Task: estimate the PBEsol result for Li4TaCo3O8 (R-3m).
Answer: volume 9.0 Å³ per atom

Q: What does PBEsol give for tetragonal TiSnS₄ (I-4, tetragonal)?
A: The calculated electronic band gap is 0.89 eV.